{"compound": "Ge-doped AlSb (F-43m, 2.7×10²⁰ cm⁻³, 1.56% of Sb sites substituted)", "system": "periodic array of neutral dopants, at the undoped r2SCAN+rVV10 lattice, no spin-orbit coupling", "method": "r2SCAN meta-GGA", "remark": "not checked against measurements", "dopant scattering potential for holes (rms matrix element times cell volume, between states 0.44 Å⁻¹ apart and 0.16 eV from the band edge) [eV Å³]": 40}
{"compound": "SiGe (F-43m) with V on 3.12% of the Ge sites (7.3×10²⁰ cm⁻³)", "system": "ordered alloy, periodic array of neutral dopants, at the undoped r2SCAN lattice, no spin-orbit coupling", "method": "HSE06 on r²SCAN geometries", "remark": "not checked against measurements", "dopant scattering potential for holes (rms matrix element times cell volume, between states 0.57 Å⁻¹ apart and 0.34 eV from the band edge) [eV Å³]": 77}
{"compound": "Be-doped cubic BN (F-43m) with 1.56% of the B sites substituted (1.3×10²¹ cm⁻³)", "system": "periodic array of neutral dopants, at the undoped r2SCAN lattice, no spin-orbit coupling", "method": "HSE06 on r²SCAN geometries", "remark": "not checked against measurements", "dopant scattering potential for holes (rms matrix element times cell volume, between states 0.75 Å⁻¹ apart and 0.30 eV from the band edge) [eV Å³]": 14}